DFT results

Crystal	Space group	Case	measured	Method	Remark	Result
monoclinic ordered NiSi0.75Ge0.25	Pm, #6	biaxially strained by -2.4% in the (010) plane	-	PBEsol	-	DOS within ~0.2 eV of E_F 0.245 states/eV per atom; average in-plane stress (σ_xx + σ_yy)/2 (tensile > 0) -3.843 GPa
tetragonal TiTaAl6	P4/mmm, #123	-	-	r2SCAN	-	DOS within ~0.2 eV of E_F 0.260 states/eV per atom
monoclinic NbTi5C2N2	C2, #5	-	-	PBEsol	-	DOS within ~0.2 eV of E_F 0.604 states/eV per atom
tetragonal Ti2CS2	I4/mmm, #139	at the lattice parameters of Hf2CS2	-	PBE	doubtful	DOS within ~0.2 eV of E_F 0.375 states/eV per atom
hexagonal BiPbO2	P63/mmc, #194	-	-	LDA	-	DOS within ~0.2 eV of E_F 0.486 states/eV per atom
HfMoS4	P-6m2	-	-	LDA	doubtful	DOS within ~0.2 eV of E_F 0.143 states/eV per atom
rhombohedral Li5As	R32, #155	-	-	revPBE	-	DOS within ~0.2 eV of E_F 0.357 states/eV per atom
rhombohedral Ni3Fe	R-3m, #166	-	Ni3Fe (Cu3Au type (L1_2), Pm-3m): ordered moment 2.97 μB (for Fe, 298 K, neutron diffraction and magnetization)	PBEsol	-	DOS within ~0.2 eV of E_F 1.218 states/eV per atom; mean carrier speed at the Fermi energy 2.681 10⁵ m/s; spin polarisation of the electronic states near the Fermi level -63.99 %; maximum local spin moment 2.370 μB
trigonal HfSnS2Te2	P3m1, #156	-	-	PBE+D3(BJ)	-	DOS within ~0.2 eV of E_F 0.276 states/eV per atom
monoclinic HfWTi2Si4	Pm, #6	biaxially strained by +2% in the (010) plane	-	PBE	-	DOS within ~0.2 eV of E_F 0.529 states/eV per atom; strain energy E_s 8.650 meV/atom; average in-plane stress (σ_xx + σ_yy)/2 (tensile > 0) 4.535 GPa
C15 RbBi2	-	at the lattice parameters of KBi2	-	PBEsol	doubtful	DOS within ~0.2 eV of E_F 0.646 states/eV per atom
tetragonal Ba2TiNbO6	P4/mmm, #123	-	-	AM05	-	DOS within ~0.2 eV of E_F 0.198 states/eV per atom
rhombohedral SnSTe	R3m, #160	-	-	rev-vdW-DF2	-	DOS within ~0.2 eV of E_F 0.642 states/eV per atom; mean carrier speed at the Fermi energy 5.828 10⁵ m/s
LaZn2	P6/mmm	at 1 GPa	-	PBEsol	-	DOS within ~0.2 eV of E_F 0.786 states/eV per atom; mean carrier speed at the Fermi energy 4.223 10⁵ m/s
hexagonal ReSSe	P-6m2, #187	-	-	r2SCAN	-	DOS within ~0.2 eV of E_F 0.828 states/eV per atom
VSnS2Se2	P3m1	on the lattice of NbSnS2Se2	-	PBE	-	DOS within ~0.2 eV of E_F 0.446 states/eV per atom; spin polarisation of the electronic states near the Fermi level 80.27 %; maximum local spin moment 1.298 μB
trigonal ordered Sn0.5Ge0.5Se2	P-3m1, #164	-	-	r2SCAN	doubtful	DOS within ~0.2 eV of E_F 0.132 states/eV per atom
rhombohedral RuCo3Si4	R3, #146	-	-	AM05	-	DOS within ~0.2 eV of E_F 0.730 states/eV per atom; maximum local spin moment 0.000 μB
Hf2ZrCr2N5	R3m	+1.5% biaxial strain in the (0001) plane, other dimensions held	-	TPSS	-	DOS within ~0.2 eV of E_F 0.261 states/eV per atom; spin polarisation of the electronic states near the Fermi level -31.84 %; maximum local spin moment 2.488 μB
HfTiGeSi3	C2	-1.2% biaxial strain in the (001) plane	-	PBEsol	-	DOS within ~0.2 eV of E_F 0.346 states/eV per atom
CuSnO2	-	2D form, ε_xx = +2%, other strain components zero, x ∥ shortest lattice vector	-	PBE+D3(BJ)+U	doubtful	DOS within ~0.2 eV of E_F 0.299 states/eV per atom
tetragonal MoCu	P4/nmm, #129	at the lattice parameters of TiCu	-	SCAN	-	DOS within ~0.2 eV of E_F 0.571 states/eV per atom; mean carrier speed at the Fermi energy 4.133 10⁵ m/s
cubic AuAgGa2	Fm-3m, #225	-	-	r2SCAN+D3(BJ)	-	DOS within ~0.2 eV of E_F 0.345 states/eV per atom; mean carrier speed at the Fermi energy 12.24 10⁵ m/s
monoclinic ordered NiGe0.5Si0.5	P21, #4	-	-	PBE	-	DOS within ~0.2 eV of E_F 0.360 states/eV per atom